## RhCu4Al5 (P4/m)
vdW-DF results
near-Fermi-level density of states (DOS, window half-width ≈ 0.2 eV): 0.235 states/eV per atom

## YPt₂Cu₂(100) (I4/mmm, tetragonal), thickness t = 7.5 Å
PBEsol results
near-Fermi-level density of states (DOS, window half-width ≈ 0.2 eV): 0.335 states/eV per atom

## PdAuIn₂ (P3̄m1, trigonal)
BLYP results
near-Fermi-level density of states (DOS, window half-width ≈ 0.2 eV): 0.438 states/eV per atom
average v_F: 8.733 10⁵ m/s

## Mg₂YPd(001) (Cmcm, orthorhombic), thickness t = 4.1 Å
HSE06 results
near-Fermi-level density of states (DOS, window half-width ≈ 0.2 eV): 0.787 states/eV per atom